crystal & space group & case & functional & remark & result & experiment \\
\hline
Au3VSe4 & P-43m & - & TASK & - & theoretical smallest direct gap 1.014 eV & - \\
Al$_{3}$As$_{5}$B$_{2}$ & Imm2, #44 & - & r2SCANh & - & theoretical band gap 1.50 eV & - \\
SnB2TiO6 & R-3 & +1.6% biaxial strain in the (11-20) plane & r²SCAN & - & lattice constant c 16.33 Å; density 4.148 g/cm³; mean distance to the nearest neighbour 1.551 Å; shortest distance from B to its first shell of neighbours 1.375 Å; longest distance from B to its first shell of neighbours 1.379 Å; strain normal to the (11-20) plane -0.963 % & - \\
SrMn2Bi2 & P-3m1 & - & GGA-PBEsol & not the ground state & formation energy 0.10 eV per atom & - \\
RhSr$_{2}$ & Fm$\bar{3}$m, #225 & - & MS2 & - & density of states within about 0.2 eV of the Fermi level 0.957 states/eV per atom; mean Fermi velocity 3.304 10⁵ m/s & - \\
ordered KVBr$_{2.5}$Cl$_{0.5}$ & Amm2, #38 & - & GGA-PBEsol & not the ground state & lowest optical phonon at the zone centre (negative if imaginary) -30.58 cm⁻¹ & - \\
Al$_{4}$PdSi & P4/mmm, #123 & - & GGA-PBEsol & - & elastic constant C33 112.8 GPa; elastic constant C44 60.94 GPa; Poisson's ratio (Hill average) 0.381; longitudinal speed of sound in a polycrystal 5.842 km/s; transverse speed of sound in a polycrystal 2.559 km/s; elastic Debye temperature 332.4 K & - \\
Mg5ZnO6 & P-6m2 & +1% biaxial strain in the (11-20) plane & GGA-PBEsol & - & volume 11.2 Å³ per atom & - \\
CdPb$_{2}$SeTe$_{2}$ & I$\bar{4}$m2, #119 & - & HSE & doubtful & electron effective mass 0.40 electron masses & - \\
BaCaAs12 & Pm & - & optB88-vdW & - & volume 25.6 Å³ per atom & - \\
O$_{4}$VZr & Pc, #7 & - & GGA-PBEsol & - & formation energy -2.92 eV per atom & - \\
CaLiN & P4$_{2}$/mmc, #131 & - & r²SCAN & - & mean lattice thermal conductivity at 300 K 11.28 W/(m K); lattice thermal conductivity across the c axis at 300 K 12.18 W/(m K); lattice thermal conductivity along the c axis at 300 K 9.470 W/(m K); mean lattice thermal conductivity at 300 K with a single isotope of each element 11.66 W/(m K) & - \\
CsLiMnTe$_{2}$ & I$\bar{4}$m2, #119 & +1.6% biaxial strain in the (001) plane, other dimensions held & GGA-PBEsol & not the ground state & lowest optical phonon at the zone centre (negative if imaginary) 47.49 cm⁻¹ & - \\
GaIn$_{2}$N$_{6}$Sc$_{3}$ & P3m1, #156 & - & optPBE-vdW & - & theoretical band gap 1.21 eV & - \\
gamma-InSe & - & +3% uniaxial strain along [1-100], other dimensions held & PBEsol+D3 & - & energy relative to the unstrained cell 5.691 meV/atom; uniaxial stress, positive in tension 1.992 GPa & - \\
Ba$_{2}$Pd & I4/mmm, #139 & - & MACE-MPA-0 (machine-learned potential) & - & formation energy -0.37 eV per atom & - \\
ordered Zn$_{0.2}$Cd$_{0.8}$Se & R3m, #160 & - & HSE & - & theoretical smallest direct gap 1.563 eV & - \\
AsGeSe & Pnna, #52 & - & PET-OMat-S+D3(BJ) (machine-learned potential) & - & lowest optical phonon at the zone centre (negative if imaginary) 28.33 cm⁻¹ & - \\
AsNNb$_{3}$ & Pm$\bar{3}$m, #221 & - & r²SCAN & - & density of states within about 0.2 eV of the Fermi level 0.344 states/eV per atom; Drude plasma energy (mean over directions) 4.663 eV; resistivity times mean free path, ρλ (mean over directions) 14.83 10⁻¹⁶ Ω m² & - \\
K$_{3}$La$_{2}$Te$_{6}$Y & C2/m, #12 & - & HSEsol & - & theoretical band gap 2.06 eV & - \\
rock-salt BaO & - & - & PET-OMAD-S (machine-learned potential) & - & Poisson's ratio (Hill average) 0.277; longitudinal speed of sound in a polycrystal 4.503 km/s; transverse speed of sound in a polycrystal 2.502 km/s; elastic Debye temperature 301.1 K & Poisson's ratio 0.297 (rock salt, 298 K, adiabatic, Hill average of single-crystal constants, ultrasonic pulse), longitudinal speed of sound 4.523 km/s (rock salt, 298 K, adiabatic, Hill average of single-crystal constants, ultrasonic pulse), transverse speed of sound 2.473 km/s (rock salt, 280 K, adiabatic, Hill average of single-crystal constants, ultrasonic pulse), Debye temperature 290.9 K (rock salt, 298 K, from elastic constants, Hill average of single-crystal elastic constants, ultrasonic pulse) \\
Al$_{3}$Ga$_{2}$InP$_{6}$ & Pmm2, #25 & - & GFN1-xTB (tight binding) & without LO-TO splitting & highest zone-center phonon 399 cm⁻¹ & - \\
Br$_{4}$Cs$_{2}$Pb & C2/m, #12 & -1% biaxial strain in the (010) plane & GGA-PBEsol & - & static dielectric constant 11.8 & - \\
BaCaMg & P4/nmm, #129 & - & PET-OMAD-S (machine-learned potential) & - & formation energy -0.04 eV per atom & - \\